According to DFT (PBEsol), the band of the symmetric Si-C stretch of CH3 bonded to Si (mixed with the symmetric Si-O stretch of O bonded to two Si; one mode per cell) at the reacting site before the step O-SiMe3* + Si2Cl6 → O-Si(SiCl3)Cl2* + SiMe3Cl (earlier: SiMe3(NMe2) binds at O-H and loses NMe2 as HNMe2; SiCl3 = trichlorosilyl) on low-cristobalite SiO2(101) (single-silanol coverage: 4.9 nm⁻²) (1.6 nm² per periodic cell) has an avg. bond length (stretching bonds) of 1.864 Å.